crystal & space group & system & method & remark & energy of substitution [eV] \\
\hline
Na₂BeGeSe₄ & I4̄, #82 & substitutional aluminum impurity at the germanium site (AlGe), on 1 of 4 sublattice sites & HSE06 hybrid DFT & doubtful: it includes the strain energy of another functional's geometry & -0.1 \\